Calculated properties

PBEsol run on AlLa₃Y₂ (space group P4/mmm) finished: density of states within about 0.2 eV of the Fermi energy = 1.316 states/eV per atom, unscreened plasma energy averaged over polarisation directions = 3.153 eV, bare in-plane plasma frequency ωp,ab = 3.433 eV, free-carrier plasma energy in the c direction = 2.500 eV, mean ρ0 × λ over crystal directions = 16.26 10⁻¹⁶ Ω m², resistivity–mean free path product in the basal plane = 14.05 10⁻¹⁶ Ω m²